Simulation summary

| formula | symmetry | system | theory | remark | result |
|---|---|---|---|---|---|
| YIrCoSi₂ | I4̄m2 | (100) surface, 4.0 Å film | GGA-PBE | - | density of states within about 0.2 eV of the Fermi level 0.781 states/eV per atom |
| HfZr₂S₆ | P3̄m1 | (112̄0) surface, 4.7 Å film | DFT-LDA | doubtful: it includes the strain energy of another functional's geometry | surface energy 0.2 J/m² |
| Cd8Se5Te3 | Cm | - | GGA-PBE | - | theoretical widest gap near the Fermi level 0.256 eV; theoretical gap between filled and empty levels 0.256 eV |
| HfTe₂ (hafnium ditelluride) | P3̄m1 | sheet, 1 layer | PBE+D3(BJ) | - | cleavage energy 0.5 J/m² |